First-principles data

compound, case, theory, remark, result
amorphous InGaO_x (In/Ga = 2/1), "O atom (bonded to 3 In at 2.10 to 2.19 Å), quenched, defect-free, sample ID 4", HSE06 on r2SCAN geometries, such values missed their lab check; a learned potential made the glass, C_Q(¹⁷O) 4.96 MHz
amorphous In-Zn oxide (In:Zn = 5:1), "In atom (bonded to 6 O at 2.13 to 2.43 Å), defect-free, quenched sample 3", DFT-r2SCAN, "such values missed their lab check, which had only other elements; a learned potential made the glass", ¹¹⁵In NQCC (C_Q) 174 MHz; quadrupolar asymmetry 0.81
sapphire (Al2O3), "Hf_Al, electrically neutral, paramagnetic with 1 unpaired e⁻", r2SCAN + T-matrix, not checked against measurements; leaves out scattering by the defect's spin or reorientation, "lowest resonance frequency of phonon scattering from scattering phase shifts, sharp and broad resonances alike 3.2 THz"
the gas-phase dissociative electron attachment e⁻ + S(NMe2)2 → S(NMe2)⁻ + NMe2, -, ωB97M-V//ωB97X-D3(BJ), not checked against measurements, thermochemical threshold Eth(0 K) 0.91 eV
N at the Cu(111)/Ta-terminated rock-salt TaN(111) coincidence interface, "solute coverage 1 atom per 0.72 nm², 13:9 coincidence cell, 13.9° rotation, TaN strained -2.3% and -2.3%", DFT-r2SCAN, "not checked against measurements; an idealized interface, with no sites tried inside the TaN; the partner has distorted", "ΔE_seg for the lowest-energy segregation site, bulk Cu interstitial reference (negative = attractive) -2.78 eV"
cyclo[CCH(O)CH2CH2CCHCHCH2]* on Rh(100), -, rev-vdW-DF2, -, "adsorbate net charge from Bader charge analysis -0.77 e; ΔWF on adsorption, 1.16 nm² per adsorbate -0.99 eV; maximum harmonic vibrational wavenumber of the adsorbate 3022 cm^-1"
α-cristobalite SiO2(101) with a single-silanol density of 4.9 nm⁻², "band of the Si-O stretch of OH bonded to Si (mixed with the bend of OH bonded to Si; motion of the slab's own bonds; the lower in wavenumber of 2 such; 2 modes per cell) at the reacting site before the step O-MoOCl3* + H2O → O-MoOCl2(OH)* + HCl (earlier: MoOCl4 binds at O-H and loses Cl as HCl), 1.6 nm² supercell", rev-vdW-DF2, "not checked against measurements; less sure, as it couples to atoms that were held", IR intensity per cell with the field normal to the surface 59 km/mol
the gas-phase silylation Rh(hfac)(CO)2 + SiH2Cl2 → Rh(SiHCl2)(CO)2 + Hhfac, "Hhfac: hexafluoroacetylacetone (enol), hfac: hexafluoroacetylacetonate", ωB97X-D3(BJ), -, "singlet TS entropy with respect to the isolated reactants (step 1 of 2, 298 K, 1 bar) -174.6 J/(mol K); zero-point correction to the barrier measured from the separated reactants for step 1 of 2 on the singlet pathway 1.0 kJ mol⁻¹"
otherwise clean Si0.5Ge0.5(001)-(2×1) strained to the Si lattice constant (−2.0%), "reaction SiCl3* → SiCl2* + Cl* (decomposition of an adsorbed fragment; the group's Cl moves to a surface Si atom that is two bonds from its site, and its Si atom bonds to a surface Ge atom that is two bonds from its site) at the two atoms of one dimer (Si-SiCl3 and Si-Cl), surface cell area 2.36 nm²", rev-vdW-DF2//r2SCAN+rVV10, "not checked against measurements; a state with two lone dangling bonds may have a lower, spin-polarized form; one random arrangement of the alloy", energy of reaction 0.32 eV
shorted ferroelectric capacitor with P4mm KNbO3(001) meeting the terminal Ru plane of RuAl(001) at both interfaces, "NbO2-terminated bottom, KO-terminated top, 16 cation monolayers, CsCl-prototype RuAl electrodes strained to match the film, abrupt single-domain supercell", TASK on r2SCAN+rVV10 geometries, "not checked against measurements; the electrode is strained by up to 5.8%; sensitive to the k-mesh; carriers spilled into the film in r2SCAN+rVV10, so barriers and fields reflect a pinned band edge, not the interface", "ΔΦBn (mean of top and bottom interfaces, up minus down polarization) 0.29 eV"
the gas-phase abstraction Ti(CH3)2Cp2 + H → Ti(CH2)(CH3)Cp2 + H2, -, r2SCAN-D4//ωB97X-D3(BJ), the same calculation in ωB97M-V missed its lab check on activation energies, "ΔH‡ (298 K, doublet path, vs. separated reactants) -11.6 kJ mol⁻¹"
c-BAs, "Co_i, most stable configuration on the diffusion path", DFT-r2SCAN, not checked against measurements, "one third of the trace of the isotropic elastic dipole tensor, Tr(P)/3, in the +1 charge state with the Fermi energy at the valence-band edge (positive if the defect expands the lattice) 9.3 eV"